DFT results

tetragonal GdAuAl3 (I4mm) was studied in the learned potential PET-OMATPES, where its relative energy ΔE of the lowest-energy competitor found (crystal = 0, energies and relaxed geometries from the same ML force field) equals 126 meV atom⁻¹.
Within the learned potential PET-MAD, orthorhombic NbPtAl (Pnma) is found to have a relative energy ΔE of the lowest-energy competitor found (crystal = 0, energies and relaxed geometries from the same ML force field) of -24 meV atom⁻¹.
RaPtO3 (P63mc) was studied in the learned potential PET-MAD, where its relative energy ΔE of the lowest-energy competitor found (crystal = 0, energies and relaxed geometries from the same ML force field) equals 0.0 meV atom⁻¹.
cubic Cs8Te3 (Pm-3m) was studied in the learned potential PET-MAD, where its relative energy ΔE of the lowest-energy competitor found (crystal = 0, energies and relaxed geometries from the same ML force field) equals -6 meV atom⁻¹.
Within the learned potential PET-MAD, triclinic TaXeF7 (P1) is found to have a relative energy ΔE of the lowest-energy competitor found (crystal = 0, energies and relaxed geometries from the same ML force field) of -1 meV atom⁻¹.
Within the learned potential PET-OMATPES, orthorhombic LuThPt (Fmmm) is found to have a relative energy ΔE of the lowest-energy competitor found (crystal = 0, energies and relaxed geometries from the same ML force field) of -118 meV atom⁻¹.
Within the learned potential PET-OMATPES, orthorhombic K2CoH7 (Imm2) is found to have a relative energy ΔE of the lowest-energy competitor found (crystal = 0, energies and relaxed geometries from the same ML force field) of -28 meV atom⁻¹.
Within the learned potential PET-OMATPES, rhombohedral Cs3CoFeO5 (R3m) is found to have a relative energy ΔE of the lowest-energy competitor found (crystal = 0, energies and relaxed geometries from the same ML force field) of 0.0 meV atom⁻¹.